DFT results

At the r²SCAN level, orthorhombic ordered Cs₀.₅K₀.₂₅Rb₀.₂₅AuSe (space group Imm2) (uniaxial strain ε = +1% along [100]) shows a lattice constant a of 7.064 Å, a lattice constant b of 13.75 Å, a lattice constant c of 8.608 Å, a density of 5.933 g/cm³, a mean distance to the nearest neighbour of 2.799 Å and a shortest distance from Se to its first shell of neighbours of 2.432 Å.

At the HSE level, tetragonal Cd₂AsI (space group I4̄2d) (at p = 3 GPa) shows a lattice constant a of 6.305 Å, a lattice constant c of 12.77 Å, a density of 5.582 g/cm³, a mean distance to the nearest neighbour of 2.644 Å, a shortest distance from I to its first shell of neighbours of 3.003 Å and a longest distance from I to its first shell of neighbours of 3.003 Å.

According to r²SCAN, tetragonal Ti₄TaC₅ (space group I4/m) has a calculated band gap of 0.00 eV.

According to GGA-PBEsol, tetragonal Cd₃MnSe₄ (space group P4̄2m) has a largest spin moment on one atom of 4.195 μB.

At the GGA-PBEsol level, monoclinic ScGe₂GaSeS₄ (space group Cm) (remark: without LO-TO splitting) shows a highest zone-center phonon frequency of 299 cm-1.

At the rVV10 level, trigonal ordered TiMoS₂.₅Se₁.₅ (space group P3m1) ([112̄0], [11̄00] shear strain component = +3.38%) shows a lowest optical phonon at the zone centre (negative if imaginary) of 13.79 cm⁻¹.

At the r²SCAN level, rhombohedral ordered Mg₀.₂₅Cd₀.₅Zn₀.₂₅Se (space group R3m) shows a volume of 26.6 Å³/atom.

At the HSE level, TiRh2Al3 (space group P4/mmm) shows a density of states within about 0.4 eV of the Fermi level of 0.322 states/eV per atom.

At the r²SCAN level, monoclinic ZnSn₃O₄ (space group Pm) shows a hole mass (harmonic mean over directions) of 1.602 m_e.

According to GGA-PBEsol, GaAlAsSb (space group R3m) (remark: without LO-TO splitting) has a highest zone-center phonon frequency of 358 cm-1.

According to r²SCAN, tetragonal ScNi₂Ge₂ (space group I4/mmm) has a density of states within about 0.2 eV of the Fermi level of 0.739 states/eV per atom, a Drude plasma energy (mean over directions) of 4.800 eV, a Drude plasma energy (in the basal plane) of 4.168 eV, a Drude plasma energy (along c) of 5.864 eV, a resistivity times mean free path, ρλ (mean over directions) of 9.563 10⁻¹⁶ Ω m² and a resistivity times mean free path, ρλ (in the basal plane) of 11.78 10⁻¹⁶ Ω m².

At the rVV10 level, monoclinic PdGeS₄ (space group P2/m) (at p = 8 GPa) (remark: doubtful: it relaxed to a cell whose proportions differ from the given one's by over 8%; without LO-TO splitting) shows a highest zone-center phonon frequency of 346 cm-1.

According to HISS, Sr2CdB2O6 (space group C2/m) (remark: doubtful) has a hole mass (harmonic mean over directions) of 1.267 m_e.

According to HSE, rhombohedral ordered In₀.₅Al₀.₅P₀.₅As₀.₅ (space group R3m) (+2% biaxial strain parallel to (0001)) has a calculated band gap of 1.80 eV.

According to OFR2, ScAu3Al2 (space group P4/mmm) has a formation energy of -0.51 eV/atom.

At the GGA-PBEsol level, orthorhombic TiNbTaN₃ (space group Amm2) shows a bulk modulus of 318 GPa.